Calculated properties

Formula; Symmetry; System; Method; Remark; Calculated band gap [eV]; lab value
Hf2AlB6 (hafnium aluminum boride); P6/mmm; (10-10) facet, 13.9 Å thick layer; r2SCAN+SOC; -; 0.00; -
AsAuC2Mn4; P-6m2; -; HSE12s; -; 0.00; -
AgBrCl; P2_1/m; two-dimensional structure, 2 monolayers; HSE06+D3(BJ); -; 0.00; -
AgZn2GaS4; -; (100) film, about 11 Å thick ({110} on the underlying tetragonal axes), with Se for the outermost S; SOGGA; -; 1.18; -
D019 Fe3Ga; P63/mmc; -; GAM; -; 0.00; -
Rb2AgNbS4 (rubidium silver niobium sulfide); Fddd; (010) facet, 13.5 Å thick layer; HSE06; -; 2.67; -
intermetallic BaMgAu2Zn(100) surface; I-4m2; 4.3 Å thick layer; HISS; -; 0.00; -
CaPdPtGe2; P4/nmm; (100) surface, 6.5 Å film; HSE06; -; 0.00; -
lithium tungstate-I; -; -; GW (G₀W₀@r2SCAN); doubtful: the k-mesh, or the interpolation on it, may be too coarse; 8.34; optical gap 4.1 eV (direct allowed Tauc fit, UV-Vis Kubelka-Munk Tauc plot)
LuFe2Si2; I4/mmm; (100) surface, 5.8 Å film; HSE12s; -; 0.00; -
intermetallic TaNb2Mo3(010) surface; Cmmm; 6.9 Å thick layer; HISS+SOC; -; 0.00; -
HgZnSe2; Cm; (010) surface, 4.1 Å film; HISS; -; 2.77; -